Calculated properties

formula	system	theory	remark	TS energy relative to separated reactants [eV]	ΔE‡ (from the adsorbed state) [eV]	increase in TS energy caused by the inhibitor, relative to the uninhibited surface, each at its best site [eV]
amorphous Al2O3 with 7.2 OH per nm²	reaction O-H* + MoCl5 → O-MoCl4* + HCl at a full inhibitor layer of pivalic acid (bound by tBuCOOH + OH* → C5H9O2* + H2O; 3.6 per nm²), 1.11 nm² cell	r2SCAN+rVV10	not checked against measurements; from a constrained structure, not a true saddle; one patch of a glass that a learned potential made; the slab has a lower form	3.89	4.32	5.21